DFT results

Ta4Mo3 in R-3m; r2SCAN; density 14.25 g/cc; average nearest-neighbor distance 2.742 Å; a-axis lattice constant 4.548 Å; lattice parameter c 19.73 Å; average nearest-neighbor distance at the 14-coordinate Ta site 2.984 Å
Hf2Rh2AsP in P-4m2; r2SCAN; density 10.34 g/cc; average nearest-neighbor distance 2.587 Å; a-axis lattice constant 4.234 Å; lattice parameter c 5.990 Å; average nearest-neighbor distance at the 4-coordinate Hf site 2.593 Å
HfPtNiCu in Pmmm; r2SCAN; density 14.32 g/cc; average nearest-neighbor distance 2.677 Å; a-axis lattice constant 3.783 Å; cell parameter along the b axis 3.790 Å; lattice parameter c 4.009 Å; average nearest-neighbor distance at the 12-coordinate Hf site 2.731 Å
Au2CuAl in P4/mmm; r2SCAN; density 13.25 g/cc; average nearest-neighbor distance 2.704 Å; a-axis lattice constant 4.323 Å; lattice parameter c 3.250 Å; average nearest-neighbor distance at the 12-coordinate Au site 2.822 Å
Fe8CoNi3 in C2/m; PBEsol; density 8.502 g/cc; average nearest-neighbor distance 2.427 Å; a-axis lattice constant 7.967 Å; cell parameter along the b axis 7.963 Å; lattice parameter c 4.648 Å; β angle of the conventional unit cell 115.4 degrees
In3Al3GaSbAs6 in Cm; r2SCAN; density 4.885 g/cc; average nearest-neighbor distance 2.513 Å; a-axis lattice constant 18.27 Å; cell parameter along the b axis 4.184 Å; lattice parameter c 10.22 Å; β angle of the conventional unit cell 111.9 degrees
La2InAl in Fm-3m; r2SCAN; density 5.913 g/cc; average nearest-neighbor distance 3.370 Å; a-axis lattice constant 7.783 Å; average nearest-neighbor distance at the 8-coordinate Al site 3.370 Å
CsNaCdSe2 in I-4m2; PBEsol; density 4.765 g/cc; average nearest-neighbor distance 2.964 Å; a-axis lattice constant 4.521 Å; lattice parameter c 14.54 Å; average nearest-neighbor distance at the 4-coordinate Se site 2.754 Å